When Cs2Cu3SbF11 in Cm is calculated with r2SCAN+U, the bulk modulus K is 37 GPa.
We ran r²SCAN on the MnGaAs2(110) surface in No. 122 and found that its surface energy σ is 0.69 J m⁻².